DFT results

FeVO$_3$ (No. 161) (transition: Néel) was studied in PBE force theorem, where its paramagnetic Curie temperature θ$_p$ (force theorem) equals -947 K.
When SrB4O7 (Pmn21) is measured, the refractive index is 1.7377 (at 589 nm, greatest principal value). SrB$_4$O$_7$ (No. 5) was studied in r2SCAN, of the electrons alone, where its index of refraction (n) equals 1.739 and its birefringence equals 0.012.
Tl$_2$SiKrF$_6$ (No. 139) was studied in r²SCAN, where its magnetic moment per atom equals 0.00 μB per atom.
LiBaPO$_4$ (No. 173) was studied in an optimally tuned hybrid (PBE-based), where its SR exact-exchange weight from optimal tuning equals 35.4 % and its spread Ω of the Wannier function used in the optimal tuning equals 1.96 Å².